First-principles data

At the r2SCAN level, a Ta-for-Gd substitution (TaGd) in monoclinic NbGdO4 (1 in 4) shows a net spin moment of the cell of 23 μB and a largest spin moment on one atom of 6.934 μB.
According to r2SCAN+rVV10, neutral Se on the Pb site (SePb) (next to 6 Se) in Pb2SSe (Pmmm, No. 47) (24-atom cell) (remark: doubtful) has a net spin moment of the cell of 0.217 μB and a largest spin moment on one atom of 0.079 μB.
At the PBEsol+SOC level, Ga substituting for Si (site 3 of 4) in SiO2 (P21/c) (1 in 16) shows a net spin moment of the cell of 1 μB, a largest spin moment on one atom of 0.305 μB and a largest orbital moment on one atom, in size of 0.002 μB.
According to r2SCAN, a La-for-Ba substitution (LaBa) in CoBaSO (P21/m, No. 11) (1 in 8) has a net spin moment of the cell of 1 μB and a largest spin moment on one atom of 2.273 μB.
According to r2SCAN, a Ti-for-Sc substitution (TiSc) in rock salt ScSe (1 in 16) (remark: doubtful: the run may have ended in a false, metastable or unconverged electronic or spin state) has a net spin moment of the cell of 0.016 μB and a largest spin moment on one atom of 0.007 μB.
At the r2SCAN level, a Ra-for-La substitution (RaLa) in FeLa2LiO6 (R-3, No. 148) (1 in 8) (remark: not the ground state) shows a net spin moment of the cell of 13 μB and a largest spin moment on one atom of 2.427 μB.
According to r2SCAN+rVV10, Mg substituting for In (site 2 of 2) in NaScIn2Cl6 (R3) (1 in 8) has a net spin moment of the cell of 1 μB and a largest spin moment on one atom of 0.211 μB.
According to PBEsol, an In-for-Mn substitution (InMn) (site 2 of 3) in MnCsCl3 (R3m, No. 160) (1 in 6) (remark: doubtful: the moment doesn't fit the electron count, so bands are partly filled on this k-mesh) has a net spin moment of the cell of 5.78 μB and a largest spin moment on one atom of 4.371 μB.
At the r2SCAN+D3(BJ) level, a Sb-for-Se substitution (SbSe) (site 2 of 3) in Pt2HfS3Se3 (P3m1, No. 156) (1 in 12) (remark: doubtful) shows a net spin moment of the cell of 0.333 μB and a largest spin moment on one atom of 0.111 μB.
At the r2SCAN+rVV10 level, a Si-for-O substitution (SiO) in cubic TiSrO3 (1 in 24) (remark: doubtful: the moment doesn't fit the electron count, so bands are partly filled on this k-mesh) shows a net spin moment of the cell of 2.217 μB and a largest spin moment on one atom of 0.612 μB.
According to AM05, a Se-for-Nb substitution (SeNb) in fergusonite NbLaO4 (1 in 4) has a net spin moment of the cell of 1 μB and a largest spin moment on one atom of 0.233 μB.
According to TASK, As substituting for S in Cd2HgS2Se (I-4m2) (1 in 10) (remark: doubtful) has a net spin moment of the cell of 0.323 μB and a largest spin moment on one atom of 0.063 μB.
According to HSE06, a neutral Si vacancy (VSi) (site 4 of 5) in Ge9Si5 (Cm, No. 8) (42-atom cell) (remark: doubtful) has a net spin moment of the cell of 0.500 μB and a largest spin moment on one atom of 0.140 μB.
At the HSE06 level, F substituting for O in PbFCl-type EuOCl (P4/nmm) (1 in 8) shows a net spin moment of the cell of 49 μB.
At the optB86b-vdW+U level, a Co-for-Cu substitution (CoCu) in HfCu2Sr2Se5 (C2/m, No. 12) (25% Co) shows a net spin moment of the cell of 2.001 μB and a largest spin moment on one atom of 1.937 μB.
At the LDA level, a P-for-S substitution (PS) (next to 4 Zn) in Zn3Mg2S4Se (I-4m2, No. 119) (1 in 12) shows a net spin moment of the cell of 1 μB and a largest spin moment on one atom of 0.415 μB.
According to r2SCAN, a N-for-S substitution (NS) (3-fold site) in Cu5LaBa2S6 (C2/m, No. 12) (1 in 12) has a net spin moment of the cell of 1 μB and a largest spin moment on one atom of 0.181 μB.
According to r2SCAN+D3(BJ)-ATM, Li substituting for Mg in MgPd3O6 (Cmmm) (1 in 4) (remark: doubtful) has a net spin moment of the cell of 0.256 μB and a largest spin moment on one atom of 0.054 μB.
At the LDA level, P substituting for S (site 1 of 2) in TaS2H (R3m) (1 in 14) (remark: doubtful) shows a net spin moment of the cell of 0.000 μB and a largest spin moment on one atom of 0.000 μB.
At the PBEsol level, Ru substituting for Co in CoPd2Al3 (P4/mmm) (1 in 4) (remark: doubtful) shows a net spin moment of the cell of 0.652 μB.
According to LDA, Ga substituting for Sn (site 2 of 2) in MgGeSn2O6 (R3) (1 in 8) has a net spin moment of the cell of 0.998 μB and a largest spin moment on one atom of 0.208 μB.
According to HSEsol, Sb substituting for Mn in MnSe (P4/nmm) (1 in 16) has a net spin moment of the cell of 4 μB and a largest spin moment on one atom of 4.312 μB.
At the MS-PBEl level, a Te-for-As substitution (TeAs) (site 4 of 4) in BiAs2S4 (P1, No. 1) (1 in 8) shows a net spin moment of the cell of 0.999 μB and a largest spin moment on one atom of 0.285 μB.
According to GAM, a Cl-for-O substitution (ClO) in TaFeRa2O6 (Fm-3m, No. 225) (1 in 24) (remark: not the ground state) has a net spin moment of the cell of 19 μB and a largest spin moment on one atom of 3.906 μB.